Computed values

[a mean-field microkinetic model on optB88-vdW//rev-vdW-DF2 (worse than guessing on published processes)] thermal ABC-type ALD of MoSi2 (A = MoO2Br2, B = Si2Cl6, C = H2) on Si-terminated tetragonal MoSi2(112), doses: 10 Pa for 2 s then 100 Pa for 10 s then 100 Pa for 10 s, with 5 s purges (remark: this model missed its lab check; some by-products' volatility is assumed; saturation is unsure, as dense layers rebuild the surface; no growth of MoSi2, with solid SiO2 favoured; that may be false, as this functional puts deposition too far uphill): net Mo growth per cycle (100 °C) = 0.00 atoms/nm², net Si growth per cycle (100 °C) = 0.00 atoms/nm², net Mo growth per cycle (200 °C) = 0.00 atoms/nm², net Si growth per cycle (200 °C) = 0.00 atoms/nm²
[a mean-field microkinetic model on rev-vdW-DF2 (worse than guessing on published processes)] thermal ALD of Mo on Mo(110) from Mo(PhEt)2, then O2, then H2, doses: 10 Pa for 2 s then 100 Pa for 10 s then 100 Pa for 10 s, with 5 s purges, PhEt: ethylbenzene (remark: this model missed its lab check; the model has no sink for the precursor's carbon, so any that stays limits growth; saturation is unsure, as dense layers rebuild the surface; no growth of Mo, with solid MoO2 favoured; that may be false, as this functional puts deposition too far uphill; the lack of growth may be false, as a ligand can't leave in the model): net Mo growth per cycle (200 °C) = 0.00 atoms/nm²
[a mean-field microkinetic model on RPBE//rev-vdW-DF2 (worse than guessing on published processes)] thermal ALD of Mo3Si on Si-terminated Mo3Si(110) using Mo(N(CH3)2)4 followed by Si3H8, doses: 10 Pa for 2 s then 100 Pa for 10 s, with 5 s purges (remark: this model missed its lab check; growth from the precursor alone may be false; the model has no sink for the precursor's carbon, so any that stays limits growth; saturation is unsure, as dense layers rebuild the surface; no growth of Mo3Si; that may be false, as this functional puts deposition too far uphill): net Mo growth per cycle (400 °C) = 0.00 atoms/nm², net Si growth per cycle (400 °C) = 0.00 atoms/nm²